Computed values

HSE06 gives CoP2W (P63/mmc) a calculated band gap E_g of 0.00 eV.

vdW-DF2 predicts that BiCd4Na4P2Sb (Pm) has a calculated band gap E_g of 0.00 eV.

HSE06 gives S3Se3TeZn7 (Cm) a calculated band gap E_g of 1.89 eV.

r²SCAN predicts that the (1 0 1) face of Ni5PdPt4 (P4/mmm) (10.6 Å film) has a calculated band gap E_g of 0.00 eV.

HISS gives a thin film exposing the (001) face of CmAs (about 12 Å thick) a calculated band gap E_g of 0.00 eV.

HISS gives NiPt4U (F-43m) a calculated band gap E_g of 0.00 eV.

HSE06 gives BiPtSb (P213) a calculated band gap E_g of 0.00 eV.

r²SCAN gives a thin film exposing the (10-10) face of Ca2RhZn3 (about 9 Å thick (on the ordered crystal's own axes), with Sr for the outermost Ca) a calculated band gap E_g of 0.00 eV.

HSE06 predicts that the (1 0 0) face of CsSe3Sn (P-1) (5.9 Å film) has a calculated band gap E_g of 2.47 eV.

HSE03 gives the (1 0 0) face of Al8W3 (C2/m) (8.9 Å film) a calculated band gap E_g of 0.00 eV.

r²SCAN predicts that the (10-10) face of GeNi2Y (P63/mmc) (10.5 Å film) has a calculated band gap E_g of 0.00 eV.

HISS gives the (11-20) face of La2MgO6V (R-3) (11.1 Å film) a calculated band gap E_g of 3.79 eV.

HSE12s gives a freestanding sheet of ordered GeSe0.75Te0.25 (P21/m) (2 layers) a calculated band gap E_g of 1.47 eV.

GAM predicts that the (1 1 0) face of AgCo2Ni (P4mm) (7.3 Å film) has a calculated band gap E_g of 0.00 eV.

r²SCAN gives the (10-10) face of Rh3SiY2 (P63/mmc) (4.7 Å film) a calculated band gap E_g of 0.00 eV.

vdW-DF3-opt1 predicts that the (11-20) face of GeInN2Ti4 (P-6m2) (4.5 Å film) has a calculated band gap E_g of 0.00 eV.

PBEsol gives a thin film exposing the (100) face of AuBi2Sr (about 7 Å thick (on the ordered crystal's own axes), with Ba for the outermost Sr) a calculated band gap E_g of 0.00 eV.

HSEsol predicts that the (101) surface of Hf5Te4 (I4/m) (14.1 Å film) has a calculated band gap E_g of 0.00 eV.

HISS predicts that a (101) film of LaSc5Zn4 (about 10 Å thick (on the ordered crystal's own axes), with Hf for the outermost Sc) has a calculated band gap E_g of 0.00 eV.

HSE06 gives the (1 1 0) face of SiSr2 (Pnma) (8.6 Å film) (remark: doubtful) a calculated band gap E_g of 0.30 eV.

mBEEF predicts that KO3Ru (R-3m) has a calculated band gap E_g of 0.00 eV.

r²SCAN gives Ag4CaGa2Zn (R-3m) a calculated band gap E_g of 0.00 eV.

HSE06 gives NbSe8VY2 (I-4) a calculated band gap E_g of 1.00 eV.

HSE06 gives Cl2HgO2PbSn (Cm) a calculated band gap E_g of 2.85 eV.

HSE06 gives a freestanding sheet of Br6GePb2 (P-31m) (4 layers) a calculated band gap E_g of 3.03 eV.

HSE06 predicts that the (1 0 1) face of Bi2Ti (I4/mcm) (6.7 Å film) has a calculated band gap E_g of 0.00 eV.

TM predicts that MgMo2Si2 (P4/mbm) has a calculated band gap E_g of 0.00 eV.

r²SCAN predicts that the (100) surface of V3P (I-4) (11.6 Å film) has a calculated band gap E_g of 0.00 eV.

HISS predicts that the (0 1 0) face of Fe3MnNi3Pt (Imm2) (9.0 Å film) has a calculated band gap E_g of 0.00 eV.

HSE12s predicts that the (001) surface of NiCuAl (Cmcm) (3.8 Å film) has a calculated band gap E_g of 0.00 eV.

WC predicts that the (0 1 0) face of SeZn (Pmmn) (12.3 Å film) has a calculated band gap E_g of 1.56 eV. Experiment gives bulk SeZn (F-43m) a band gap of 2.67 eV (300 K, direct).

LDA gives the (100) surface of Sc5Ga2N7 (C2/m) (9.8 Å film) a calculated band gap E_g of 0.98 eV.